{"compound": "CaLiO", "space_group": "P4₂/mmc", "method": "r²SCAN", "formation energy [eV per atom]": -1.7}
{"compound": "diboron tetrafluoride", "space_group": "P2₁/c", "method": "HSE", "computed least direct gap [eV]": 6.79}
{"compound": "IrRe₃W₄", "space_group": "Im-3m", "method": "r2SCANh", "formation energy [eV per atom]": 0.1}
{"compound": "TiCr2SiB4", "space_group": "Pmmm", "system": "(001) surface", "method": "r²SCAN", "surface energy [J/m²]": 1.9}
{"compound": "Pb(CN)I", "space_group": "P3m1", "method": "optB86b-vdW", "density [g/cm³]": 5.18, "energy above competing phases [meV/atom]": 442}
{"compound": "AuAgSb₂Te₂", "space_group": "Cc", "system": "temperature: 300", "method": "Boltzmann equation in r2SCAN+rVV10", "mean lattice thermal conductivity at 300 K by the Boltzmann equation in r2SCAN [W/(m K)]": 1.44, "lattice thermal conductivity in its worst direction at 300 K by the Boltzmann equation in r2SCAN [W/(m K)]": 0.85, "ratio of the best direction's lattice thermal conductivity to the worst's at 300 K by the Boltzmann equation in r2SCAN": 2.07, "mean width of the phonons, as a share of their frequency, at 300 K by the Boltzmann equation in r2SCAN [%]": 1.71, "share of the lattice thermal conductivity that is tunnelling between modes at 300 K by the Boltzmann equation in r2SCAN [%]": 4.70}
{"compound": "PdBa₄Sb₂", "space_group": "I-42d", "system": "(211)-oriented surface", "method": "r²SCAN", "remark": "perhaps lowered by a distortion", "surface energy [J/m²]": 0.5}
{"compound": "NiMn₃Sb₄", "space_group": "P6₃/mmc", "method": "r²SCAN", "largest atomic moment [μB]": 3.70, "magnetisation [T]": 0.78, "size of the spin polarisation at Fermi level [%]": 16, "lead of parallel spins over the best other order [meV per magnetic atom]": 9.8}
{"compound": "Al₃Te₅", "space_group": "P2₁/c", "method": "r2SCAN with the gap of HSE06, with independent particles", "film's extinction coefficient k at 248 nm": 2.04, "film's refractive index n at 248 nm": 3.00}
{"compound": "Sc₂CdO₄", "space_group": "Fd-3m", "method": "r2SCANh", "computed least direct gap [eV]": 4.31, "density [g/cm³]": 4.88, "energy above competing phases [meV/atom]": -3}
{"compound": "alpha-neodymium metaborate", "method": "GGA-PBEsol", "remark": "4f levels left out", "computed least direct gap [eV]": 5.57}
{"compound": "platinum diselenide", "space_group": "R-3m", "lab value": "PtSe2 (1T, P-3m1): band gap = 0.62 eV (film, bilayer, scanning tunneling spectroscopy)", "method": "an optimally tuned hybrid with spin-orbit coupling", "computed band gap [eV]": 1.2}
{"compound": "Rh₂CuAgO₄", "space_group": "P-6m2", "method": "r2SCAN+U", "shear modulus [GPa]": 42, "Young's modulus [GPa]": 116}
{"compound": "AlGaSc₂", "space_group": "Amm2", "method": "r²SCAN", "volume [Å³ per atom]": 20}
{"compound": "Al₄Ru₃Fe₃Si₆", "space_group": "P-4n2", "system": "temperature: 300", "method": "HSE", "lattice thermal conductivity along c at 300 K by the Boltzmann equation in HSE06 [W/(m K)]": 7.64}
{"compound": "GaMg₄LiSi", "space_group": "P4/mmm", "method": "r²SCAN", "volume [Å³ per atom]": 19}